## Sr3CaF8 [Pm-3m]
DFT-PBE results
magnetic moment: 0.00 μB/atom

## Fe2CrF7 [C2/m]
r²SCAN+U results
remark: the magnetic order is undecided
magnetic moment: 0.50 μB/atom

## PbB6O10 [No. 5]
DFT-r2SCAN results
magnetic moment: 0.00 μB/atom

## AuAsTe [No. 29]
r²SCAN+D4 results
magnetic moment: 0.00 μB/atom